Calculated properties

padmaite (BiPdSe) was studied in r2SCAN, where its mass density equals 9.55 g/cm³, its energy above the lowest-energy combination of other phases equals -25 meV/atom, its cohesive energy (E<sub>coh</sub>) equals 3.38 eV per atom and its N(E<sub>F</sub>) equals 0.39 per eV per atom. Experiment gives it a density of 9.86 g/cm³ (padmaite).